Calculated properties

- ordered Mg₀.₁₂₅Zn₀.₈₇₅O (P3m1, No. 156): r2SCAN, of the electrons alone, at long wavelengths optical anisotropy Δn 0.013, refractive index (RI) 2.011
- MgB2O4 (C2/c): r2SCAN, of the electrons alone, at long wavelengths optical anisotropy Δn 0.038, refractive index (RI) 1.692; vs measured: MgB2O4 (phase not stated): refractive index = 1.66 (at 589 nm, greatest principal value)
- V2O3 (C2/c): HSE06, on the structure from r2SCAN+U, of the electrons alone, at long wavelengths optical anisotropy Δn 0.138, refractive index (RI) 2.387
- calcite-type iron borate (R3̄c, No. 167): HSE06, on the structure from r2SCAN+U, of the electrons alone, at long wavelengths optical anisotropy Δn 0.069, refractive index (RI) 2.103; vs measured: refractive index = 2.1 (calcite type, single crystal, at 525 nm)